compound  system  functional  remark  nuclear quadrupole coupling constant C_Q of ¹⁷O [MHz]
amorphous indium-gallium oxide (2:1 In:Ga)  O atom (bonded to 2 In and 1 Ga; 3.29 Å from the defect) at an O vacancy (charge 0; the missing O was bonded to 3 In; nearest metals In at 1.7 Å, In at 2.0 Å, In at 2.2 Å, In at 3.2 Å and In at 3.3 Å)  HSE06 on r2SCAN geometries  such values missed their lab check; a learned potential made the glass  5.61
amorphous indium-gallium oxide (1:5 In:Ga)  O atom (bonded to 3 Ga at 1.85 to 1.90 Å), quenched sample no. 8, free of defects  HSE06 on r2SCAN geometries  such values missed their lab check; a learned potential made the glass  5.52